Simulation summary

OF (C2/c, monoclinic)
functional: r2SCAN+rVV10
volume: 13.0 Å³/atom

Pd3AgH4 (Pbam, orthorhombic)
functional: r2SCAN
volume: 9.7 Å³/atom

LiAl(N3)N (Pmn21, orthorhombic)
functional: HSE06
calculated least direct gap: 4.21 eV

BaMgPt2O6 (Cmcm, orthorhombic)
functional: HSE06
calculated band gap: 3.85 eV

GaSn2Br5 (I4/mcm), (301) surface
functional: r2SCAN+rVV10
surface energy: 0.24 J/m2

CsIn5(TeO3)4I4Br4 (P1)
functional: r2SCAN
calculated band gap: 2.88 eV

LaTiN2 (P4/nmm, tetragonal)
functional: LDA
density: 6.53 g/cm³
energy above competing phases: 65 meV/atom
states at Fermi level: 0.33 per eV per atom

TlNbSe3 (Cmc21, orthorhombic)
functional: r2SCAN+rVV10
volume: 25.5 Å³/atom

alpha-TeO2 (P41212)
functional: r2SCAN
remark: with a line 79% as strong at 116 cm⁻¹
strongest Raman line above 50 cm⁻¹: 642 cm⁻¹

ordered Cd0.5Zn0.5Sb (P21/c, monoclinic)
functional: r2SCAN
calculated band gap: 0.20 eV

(SF3)(BF4) (P-4, tetragonal), (110) surface plane
functional: r2SCAN+rVV10
surface energy: 0.09 J/m2

AgCdAuGeTe4(110) (I-4, tetragonal)
functional: r2SCAN
surface energy: 0.31 J/m2